DFT results

Compound	Symmetry	Method	Result
BaCa2Pd	Cmcm	DFT-r2SCAN	Ba 5d PDOS at EF (states/eV/Ba atom) 0.73; Ca 3d PDOS at EF (states/eV/Ca atom) 0.29; Pd 4d PDOS at EF (states/eV/Pd atom) 0.055
TaTi2Zr	P4/mmm, tetragonal	DFT-r2SCAN	spectral width of the hyperbolic regime 0.00 eV; interband ε2 averaged over 800–2500 nm 46
Tl3AtBr2	Immm, orthorhombic	DFT-HSE06	computed band gap 2.25 eV
Zr2Mo3Co	R-3m	DFT-r2SCAN	computed band gap 0.00 eV